| Crystal | Symmetry | Method | E above hull [meV per atom] | ρ [g/cm^3] |
|---|---|---|---|---|
| monoclinic Sr2YWO6 | C2/m | r²SCAN+U | 17 | 6.44 |